Computed values

crystal	case	theory	remark	bond dissociation energy at 0 K [eV]
gas-phase dissociation Cu(acac) → Cu + acac	acac: acetylacetonato	B2GP-PLYP-D3(BJ)//ωB97X-D3(BJ)	not checked against measurements	3.53
gas-phase bond fission of (SiF₃)₂O yielding SiF₃OSiF₂ + F	parent molecule: hexafluorodisiloxane	r2SCAN-D4//ωB97X-D3(BJ)	not checked against measurements	6.86
gas-phase bond fission of P₂H₄ yielding PH₂PH + H	parent molecule: diphosphane	B2GP-PLYP-D3(BJ)//ωB97X-D3(BJ)	not checked against measurements	3.23
gas-phase dissociation SnCl3(OtBu) → SnCl2(OtBu) + Cl	-	B2GP-PLYP-D3(BJ)//ωB97X-D3(BJ)	not checked against measurements	3.55
gas-phase dissociation GeMe2(iPr) → GeMe2 + iPr	-	B2GP-PLYP-D3(BJ)//ωB97X-D3(BJ)	not checked against measurements; a structure keeps a stray imaginary mode	1.80
the gas-phase dissociation GeHBr2 → GeHBr + Br	-	r2SCAN-D4//ωB97X-D3(BJ)	not checked against measurements	2.28
gas-phase bond fission of VF₅ yielding VF₄ + F	-	PBE0-D3(BJ)//ωB97X-D3(BJ)	not checked against measurements; a structure keeps a stray imaginary mode	2.52
gas-phase dissociation HfMeF2 → HfMeF + F	-	B2GP-PLYP-D3(BJ)//ωB97X-D3(BJ)	not checked against measurements; the spin-orbit correction may lower a closed shell slightly too much	6.83
removal of CF₃ from gaseous CF₃CF₂CHF₂ to leave CHF₂CF₂	parent molecule: 1,1,1,2,2,3,3-heptafluoropropane	ωB97M-V//ωB97X-D3(BJ)	not checked against measurements	4.05
gas-phase bond fission of HfI₂ yielding HfI + I	-	r2SCAN-D4//ωB97X-D3(BJ)	not checked against measurements; includes a large, rough spin-orbit shift	3.96
the gas-phase dissociation CF3OCH3 → CH3OCF2 + F	parent molecule: methyl trifluoromethyl ether	B2GP-PLYP-D3(BJ)//ωB97X-D3(BJ)	not checked against measurements	5.34
gas-phase dissociation Se(iPr)Cl → SeCl + iPr	-	r2SCAN-D4//ωB97X-D3(BJ)	not checked against measurements	2.32
removal of NH₂ from gaseous RuF₃(NH₂) to leave RuF₃	-	r2SCAN-D4//ωB97X-D3(BJ)	not checked against measurements; a ground state's spin is unsure	2.75
gas-phase dissociation MoCl5(NHMe) → MoCl4(NHMe) + Cl	-	ωB97M-V//ωB97X-D3(BJ)	not checked against measurements	1.00
gas-phase dissociation GaMe2(dmae) → GaMe2 + dmae	dmae: 2-dimethylaminoethoxo	PBE0-D3(BJ)//ωB97X-D3(BJ)	not checked against measurements	4.44
gas-phase bond fission of CuHF yielding CuF + H	-	PBE0-D3(BJ)//ωB97X-D3(BJ)	not checked against measurements	1.93